First-principles data

transition-state theory on CCSD(T)//PBE0-D3(BJ) gives the gas-phase reaction SnH3(NEt2) → SnH3(NHEt) + C2H4 (remark: not checked against measurements) a log10 of the first-order rate coefficient at the high-pressure limit, in s⁻¹, at 200 °C of -15.5, a log10 of the first-order rate coefficient at the high-pressure limit, in s⁻¹, at 300 °C of -10.5 and a log10 of the first-order rate coefficient at the high-pressure limit, in s⁻¹, at 400 °C of -6.9.
transition-state theory on PBE0-D3(BJ)//ωB97M-V gives the gas-phase reaction AsH2(iPr) → AsH + C3H8 (remark: not checked against measurements; the products need a change of spin) a log10 of the first-order rate coefficient at the high-pressure limit, in s⁻¹, at 200 °C of -8.8, a log10 of the first-order rate coefficient at the high-pressure limit, in s⁻¹, at 300 °C of -4.9 and a log10 of the first-order rate coefficient at the high-pressure limit, in s⁻¹, at 400 °C of -2.2.
transition-state theory on ωB97M-V//PBE0-D3(BJ) gives the gas-phase reaction PH2(OiPr) → PH + iPrOH (remark: not checked against measurements; the products need a change of spin) a log10 of the first-order rate coefficient at the high-pressure limit, in s⁻¹, at 200 °C of -15.7, a log10 of the first-order rate coefficient at the high-pressure limit, in s⁻¹, at 300 °C of -10.6 and a log10 of the first-order rate coefficient at the high-pressure limit, in s⁻¹, at 400 °C of -7.0.
transition-state theory on ωB97M-V//PBE0-D3(BJ) gives the gas-phase reaction Mg(NHMe)2 → MgH(NHMe) + HN=CH2 (remark: not checked against measurements; the saddle lies below the separated products) a log10 of the first-order rate coefficient at the high-pressure limit, in s⁻¹, at 200 °C of -2.1, a log10 of the first-order rate coefficient at the high-pressure limit, in s⁻¹, at 300 °C of 0.6 and a log10 of the first-order rate coefficient at the high-pressure limit, in s⁻¹, at 400 °C of 2.5.
transition-state theory on PBE0-D3(BJ) predicts that the gas-phase reaction Sn(OMe)2 → SnH(OMe) + HCHO (remark: not checked against measurements; the saddle lies below the separated products) has a log10 of the first-order rate coefficient at the high-pressure limit, in s⁻¹, at 200 °C of -3.3, a log10 of the first-order rate coefficient at the high-pressure limit, in s⁻¹, at 300 °C of -0.3 and a log10 of the first-order rate coefficient at the high-pressure limit, in s⁻¹, at 400 °C of 1.8.
transition-state theory on ωB97M(2)//PBE0-D3(BJ) gives the gas-phase reaction Ge(NMe2)4 → GeH(NMe2)3 + MeN=CH2 (remark: not checked against measurements) a log10 of the first-order rate coefficient at the high-pressure limit, in s⁻¹, at 200 °C of -20.8, a log10 of the first-order rate coefficient at the high-pressure limit, in s⁻¹, at 300 °C of -14.7 and a log10 of the first-order rate coefficient at the high-pressure limit, in s⁻¹, at 400 °C of -10.4.
transition-state theory on PBE0-D3(BJ) predicts that the gas-phase reaction AlH2(NEtMe) → AlH3 + MeN=CHMe (remark: not checked against measurements; the saddle lies below the separated products) has a log10 of the first-order rate coefficient at the high-pressure limit, in s⁻¹, at 200 °C of -2.3, a log10 of the first-order rate coefficient at the high-pressure limit, in s⁻¹, at 300 °C of 0.4 and a log10 of the first-order rate coefficient at the high-pressure limit, in s⁻¹, at 400 °C of 2.3.
transition-state theory on r2SCAN-D4//ωB97M-V gives the gas-phase reaction AlMe2(NEtMe) → AlMe2(NHMe) + C2H4 (remark: not checked against measurements) a log10 of the first-order rate coefficient at the high-pressure limit, in s⁻¹, at 200 °C of -18.1, a log10 of the first-order rate coefficient at the high-pressure limit, in s⁻¹, at 300 °C of -12.5 and a log10 of the first-order rate coefficient at the high-pressure limit, in s⁻¹, at 400 °C of -8.6.